Simulation summary

ferrous molybdate (space group P2/c), start: r²SCAN+U | DFT (r²SCAN+U) | band gap of the r2SCAN+U run from which G0W0 starts 0.79 eV